Computed values

HSE predicts that a S_{O} center (4-fold site) in BaSiP2O8 in C2/m (1 out of 24) has an a-axis lattice constant of 8.072 angstrom, a unit-cell edge length b of 4.970 angstrom, a lattice parameter c of 7.823 angstrom, a mean distance between the dopant and the closest atom of 1.984 angstrom and a volumetric strain based on volume per atom of 3.431 %.